PBEsol ΔSCF on r2SCAN geometries run on zirconium(IV) silicate [#141], complex of La incorporated on the Zr sublattice and a missing O atom (La_Zr–v_O), charge +1, atom: O with 2 Si at 1.65 to 1.75 Å and 1 Zr at 2.33 Å, 4.2 Å from the defect (remark: such values missed their lab check) finished: O 1s XPS chemical shift relative to the defect-free host = 1.51 eV
r2SCAN molecular dynamics run on bare NiSi(010), in the setting Pnma, whose b is the shortest axis, recoil ejection of Si from the surface, kick along the outward normal to the Si atom, which has 4 Si-Ni and 1 Si-Si bonds to the surface and lies 0.01 Å below the highest atom, 1.13 nm² cell at 0 K, one trajectory after a recoil of 7.208 eV finished: potential energy change ΔV at 77.07 fs along the trajectory = 5.47 eV, potential energy change ΔV at 102.76 fs along the trajectory = 5.81 eV, potential energy change ΔV at 135.76 fs along the trajectory = 6.05 eV
RPBE run on diffusion of oxygen along the Σ5 (310)[001] symmetrical tilt grain boundary in body-centered cubic tungsten (remark: the same calculation in r2SCAN missed its lab check) finished: activation enthalpy of diffusion in the [001] direction, including any defect formation enthalpy = 0.79 eV, activation enthalpy of diffusion in the [1-30] direction, including any defect formation enthalpy = 1.31 eV, change in diffusion activation energy from bulk to boundary (direction of lowest activation energy) = 0.59 eV, activation energy in the easiest direction minus the bulk value, plus the segregation energy = -1.93 eV
r2SCAN molecular dynamics run on InGaAs2, Ga knock-on, CuAu-ordered zinc blende structure, bonded to 4 As, 144-atom cell at 0 K, kicked along [-0.61 -1 0.69], 12° from pointing at a bonded neighbour, on a line that passes 0.5 Å from the As atom 2.4 Å ahead (remark: not checked against measurements) finished: displacement threshold Td for residual damage of any type = 15.0 eV, threshold displacement energy for Frenkel pair formation (not necessarily involving the struck atom) = 15.0 eV
PBEsol on HSE06 geometries run on gallium mononitride, complex of Mn incorporated on the Ga sublattice and a native N interstitial (Mn_Ga–N_i), charge -1, spin 2, about Cs symmetry, nucleus: Ga with 4 N at 1.85 to 1.94 Å, 3.36 Å from the atom with the most spin, mean of 2 alike (remark: the isotropic part lacks core polarization) finished: isotropic hyperfine parameter a(⁶⁹Ga) = 22.1 MHz, ⁶⁹Ga anisotropic hyperfine parameter b (A∥ = a + 2b) = 1.12 MHz
LAK ΔSCF on r2SCAN geometries run on amorphous In-Ga oxide (In:Ga = 3:1), Ga atom (neighbours O at 1.83, 1.84, 1.91 and 1.97 Å; nearest metal Ga at 3.17 Å; 2.04 Å from the defect) at an O vacancy (charge +2; the missing O was bonded to 3 In and 1 Ga; nearest metals Ga at 2.0 Å, In at 2.3 Å, In at 2.7 Å, In at 2.8 Å and In at 3.1 Å) (remark: not checked against measurements; a learned potential made the glass; without the cell's charged background, about 0.2 eV higher per unit of positive charge) finished: ΔEB(Ga 2p) with respect to the pristine-film Ga average = 0.58 eV
RPBE on r2SCAN geometries run on RuSi [Pm-3m], Ga migration by the vacancy mechanism, on Ru's site, paired with a vacancy of Ru, rich limits set by the pure elements or spontaneous vacancies, ignoring other compounds (remark: the same calculation in r2SCAN missed its lab check; may not be converged with the cell's size; diffusion in real samples may be far faster) finished: Ru-rich activation energy for diffusion via equilibrium vacancies = 4.12 eV, Si-rich activation energy for diffusion via equilibrium vacancies = 3.65 eV
harmonic transition-state theory on RPBE//rev-vdW-DF2 run on reaction Ti(N(CH3)2)3(Cp)* → Ti(N(CH3)2)3* + (Cp)* on Si-terminated C54-TiSi2(111) precovered with 8.8 Si per nm², 1.82 nm² cell (remark: the search may have missed a lower arrangement of the layer; may be too fast, as any rise to the separated fragments isn't counted) finished: log10 of the reaction probability per gas-surface collision at 300 °C = -19.4
r2SCAN run on non-crystalline In–Ga–Zn oxide with [In]:[Ga]:[Zn] = 2:1:2, In atom (bonded to 5 O; 3.00 Å from the defect) at an O vacancy holding two H (charge 0; as two H on metals; the missing O was bonded to 2 In and 1 Zn; nearest metals Zn at 2.0 Å, In at 2.1 Å, Zn at 2.9 Å, In at 3.1 Å and Zn at 3.4 Å) (remark: such values missed their lab check, which had only other elements; a learned potential made the glass; includes a lasting rearrangement of the glass) finished: indium-115 quadrupolar coupling C_Q = 383 MHz, electric field gradient asymmetry parameter = 0.43
r2SCAN+rVV10 run on amorphous SiO2 slab bearing 4.1 OH per square nanometer of surface, band of the rock of CH3 bonded to N (the 3rd highest in wavenumber of 4 such; 2 modes per cell) at the reacting site after the step O-H* + SiMe2(NMe2)2 → O-SiMe(NMe2)2* + CH4, 1.5 nm² cell (remark: one small patch, and a learned potential made the glass; the product may have lower forms) finished: relative weight of the specified vibration in the band = 75 %
PBE0-D3(BJ)//ωB97X-D3(BJ) run on the gas-phase dissociation Ga(NH2)(NHtBu)2 → Ga(NH2)(NHtBu) + NHtBu (remark: not checked against measurements) finished: bond strength (BDE, 0 K) = 3.40 eV
RPBE//rev-vdW-DF2 run on deposition of Ti5Si3(s) from 5 Ti(N(CH3)2)4(g) and 3 Si2H6(g) with release of 20 CH3NCH2(g), 13 H2(g) and 3 SiH4(g) (remark: this method missed its lab check, putting depositions too far uphill) finished: reaction energy (electronic) = 21.33 eV, ΔG_rxn (200 °C, each gas at 1 bar) = -0.37 eV, ΔG_rxn (300 °C, each gas at 1 bar) = -4.16 eV, ΔG_rxn (400 °C, each gas at 1 bar) = -7.97 eV
RPBE run on elemental iron [#229], Cl interstitial (Cl_i), ferromagnetic, another low site, Cl next to 5 Fe, 1.47 Å from the nearest ideal Fe site finished: partial charge on chlorine from Bader analysis = -0.79 e, chlorine atomic volume V from Bader partitioning = 12.5 Å^3, magnetic moment on the Cl atom = 0.01 μB, total magnetic moment difference M_defect − M_perfect = -2.0 μB
r2SCAN+rVV10 run on Si dangling bond back-bonded to three O atoms near the interface of SiO2 on Si0.5Ge0.5(001) strained to Si, 3.6 Å into the amorphous SiO2 from interface 2, total charge 0, reaction: Si• + H2S → Si-SH + H (remark: one path at one site in one model; an end point may not be fully relaxed; not checked against measurements) finished: initial-state energy on the reaction path, measured from the bare neutral dangling bond and isolated H2S = -0.44 eV, energy at the top of the minimum-energy path relative to the unreacted neutral dangling bond and isolated H2S = -0.29 eV, EFS relative to neutral DB + H2S(g) = -0.33 eV
DD-RSH-CAM run on InAl3As4 [#215], P incorporated on the In sublattice (P_In), an ordered alloy finished: highest stable charge state = 2 e, lowest stable defect charge state = -1 e
r2SCAN (VASP) run on indium monoarsenide [#216], iron replacing indium at the intrinsic stacking fault on the (111) plane, charge 0 finished: magnetic moment of Fe at the site nearest the fault plane = 3.59 μB, magnetic moment of Fe far from the fault = 3.59 μB
r2SCAN on HSE06 geometries run on alpha-aluminum(III) oxide, Ta incorporated on the Al sublattice (Ta_Al), charge -3, spin 1/2, about C1 symmetry, nucleus: O with 3 Al at 1.75 to 1.89 Å and 1 Ta at 2.10 Å, 2.1 Å from the atom with the most spin (remark: this charge is never the stable one) finished: ¹⁷O quadrupolar coupling constant CQ = 2.54 MHz, ∫(ρ↑ − ρ↓) dV over the atom's Voronoi cell = 0.067 electrons
PBEsol ΔSCF on r2SCAN+rVV10 geometries run on Ru(0001) with a quarter monolayer of atomic oxygen adsorbed at hcp hollows in a (2×2) arrangement, Br atom (bonded to Si, and to Ru of the surface; one of 3 alike) of intact adsorbed SiBr4, coverage 0.99 per nm² (remark: its lab check passed, but had no case like this; at best metastable, as a reacted form is lower) finished: Br 3d5/2 binding energy (referenced to the Fermi level, calibrated to one measured line) = 69.28 eV
HSE06 ΔSCF on r2SCAN geometries run on amorphous In-Zn oxide (In:Zn = 5:1), In atom (with a share of the trapped electrons; neighbours O at 2.06, 2.06, 2.15 and 2.41 Å; nearest metal In at 2.83 Å; 4.22 Å from the defect) at interstitial H (charge -1; as a hydroxyl; nearest metals In at 2.6 Å, In at 3.0 Å, In at 3.0 Å, In at 3.3 Å and In at 3.3 Å) (remark: not checked against measurements; a learned potential made the glass; the structure isn't a minimum in HSE06; it may ionize in a larger cell; metals trap two of the electrons, and in HSE06 such forms are almost never as stable as charge +1; includes a lasting rearrangement of the glass; without the cell's charged background, about 0.2 eV higher per unit of positive charge) finished: ΔEB(In 3d) with respect to the pristine-film In average = -0.66 eV
r2SCAN run on (Sr, W)-codoped t-HfO2 (P42/nmc) with dopants on 6.25% and 6.25% of cation sites, respectively, stress-free, one quasi-random Hf28Sr2W2O64 cell (remark: the same calculation in r2SCAN+rVV10 missed its lab check; the tetragonal cell is distorted, and is tetragonal only on average) finished: energy difference from the polar Pca2_1 phase, E − E(Pca2_1) = 3.8 meV per formula unit
r2SCAN ΔSCF on r2SCAN+rVV10 geometries run on clean (-111)-oriented monoclinic HfO2 surface, surface Hf atom (bonded to 5 O, and to I of the adsorbate; 0.8 Å below the adsorbate-free surface's top heavy atom) beside reacted TiI4 (split into I3Ti (on Hf and O) and I (on Hf)), coverage 0.76 per nm² (remark: its lab check passed, but had no case like this; other products may be lower; less sure for a transition metal in a compound) finished: XPS chemical shift of Hf 4f7/2 from the substrate component = -0.16 eV, initial-state term of ΔEB(Hf 4f7/2) relative to the substrate line = -0.23 eV, final-state component of the Hf 4f7/2 CLS (referenced to the substrate line) = 0.07 eV
PBEsol (partly with r2SCAN force constants) + T-matrix run on wurtzite InN [P63mc], La on In's site, neutral (remark: not checked against measurements; the host's gap nearly or wholly closes in this functional) finished: f_res,min from the phonon scattering phase shifts, sharp or broad resonance = 2.1 THz
RPBE ΔSCF on r2SCAN+rVV10 geometries run on adsorbate-free Cu(111), surface Cu atom (bonded to 9 Cu, and to O of the adsorbate; 0.2 Å above the adsorbate-free surface's top heavy atom; one of 2 alike) beside intact adsorbed Hf(OtBu)4, coverage 0.67 per nm² (remark: its lab check passed, but had no case like this) finished: Cu 2p3/2 binding energy (referenced to the Fermi level, calibrated to one measured line) = 932.39 eV, XPS chemical shift of Cu 2p3/2 from the substrate component = -0.42 eV
DD-RSH-CAM run on Al7BN8 [#8], Cl interstitial (Cl_i), an ordered alloy finished: nearest-neighbor Cl-Al distance (charge state +4) = 2.19 Å, nearest-neighbor Cl-B distance (charge state -3) = 1.79 Å
r2SCAN run on Be-segregated Mo(001)/TiN(001) coincidence interface, one solute atom per 0.79 nm², matched at 8:9 surface cells, rotated by 45°, TiN strained by -0.7% and -0.7% (remark: not checked against measurements; an idealized interface, with no sites tried inside the TiN) finished: free-surface segregation energy of a substitutional solute in molybdenum, segregated to the Mo fracture surface (negative if bound) = -1.55 eV
r2SCAN+rVV10 run on rutile TiO2 codoped with 3 Sb_Ti and 1 Li_Ti per 16 f.u., lowest arrangement found, stress-free, space group C2, the ideal rutile cell's axes a ≤ b (remark: this method missed its lab check; the rutile cell can't hold a distortion that may lower it; undoped rutile TiO2 comes out much too soft) finished: soft-mode frequency along the a axis = 56 cm⁻¹, frequency of the b-polarised soft phonon = 56 cm⁻¹, soft-mode frequency along the c axis = 115 cm⁻¹, fraction of the a-axis ionic permittivity due to the soft mode = 0.52, relative weight of the soft mode in the phonon part of the permittivity (E ∥ b) = 0.58, c-axis soft-mode contribution normalized to the c-axis ionic dielectric constant = 0.43
r2SCAN-D4/SMD//B3LYP-D4 run on the aqueous cleavage of the Ge-O bond of Ge(OH)3-OSiH3 (a cluster model of SiGe's oxide) by OH⁻, 2 further explicit waters, etchant at 1 mol/L, associative path (remark: this method missed its lab check) finished: Gibbs free energy of the reactant complex relative to the separated reactants at 25 °C = -26.3 kJ mol⁻¹, free energy of TS1 (Ge–O formation with H transfer) relative to the isolated reactants at 25 °C = 2.2 kJ mol⁻¹, Gibbs free energy of the intermediate (adduct) relative to the separated reactants at 25 °C = -41.0 kJ mol⁻¹, Gibbs free energy of TS2 (Ge–O bond cleavage) relative to the separated reactants at 25 °C = -18.2 kJ mol⁻¹, relative Gibbs energy of the post-reaction complex (25 °C, separated reactants as zero) = -39.7 kJ mol⁻¹
PBEsol on HSE06 geometries run on diamond (carbon), Au on a lattice site (Au_C), charge +2, spin 1/2, about C3v symmetry finished: integrated spin density summed over all Au sites = 0.17 electrons, integrated spin density summed over all C sites = 0.83 electrons
LDA on r2SCAN+rVV10 geometries run on (001)-oriented tetragonal PbZr0.5Ti0.5O3 film (P4mm) sandwiched between shorted oxygen-terminated IrO2(101) electrodes, 11 cation planes thick, ending in (Zr,Ti)O2, ordered alloy, rutile IrO2 strained to fit the film, abrupt single-domain model (remark: the same calculation in r2SCAN+rVV10 missed its lab check; the electrode is strained by up to 5.9%; an electrode reconstructed; includes any change in the interface's bonding) finished: Φn(P away from electrode) − Φn(P toward electrode) = 1.05 eV
DD-r2SCAN run on rhombohedral lanthanum aluminium oxide, Sb incorporated on the Al sublattice (Sb_Al), in its lowest form at each charge (remark: not checked against measurements) finished: trap level Et − Ev (+2/0) = 5.14 eV
LAK with a full core hole on r2SCAN geometries run on amorphous Ga2O3, O atom (neighbours Ga at 1.79 Å (which has 4 O), Ga at 1.82 Å (5 O)), defect-free, quenched sample 6, 1 eV broadening, energy scale calibrated to ZnO's measured peak (remark: not checked against measurements; a learned potential made the glass) finished: peak photoabsorption cross section in the single-peaked O K-edge spectrum = 1.02 Mb
harmonic transition-state theory on RPBE//rev-vdW-DF2 run on loss of one H from BHOC(CF3)(CHC(CF3)(O))* to form BOC(CF3)(CHC(CF3)(O))* and H* on iridium (100) (remark: the saddle is mainly another motion than the bond's breaking) finished: decadic logarithm of the forward rate coefficient in s⁻¹ at 200 °C = 10.8, decadic logarithm of the forward rate coefficient in s⁻¹ at 300 °C = 11.1, decadic logarithm of the forward rate coefficient in s⁻¹ at 400 °C = 11.4, log10 of the backward rate constant in site⁻¹ s⁻¹ at 300 °C and unit coverages = 2.8